First-principles data

- PrClF2 [P-3m1]: r2SCAN+rVV10 shear elastic modulus 23 GPa, Young modulus 60 GPa
- Mg5O4Te [P-421m]: r2SCAN shear elastic modulus 22 GPa, Young modulus 52 GPa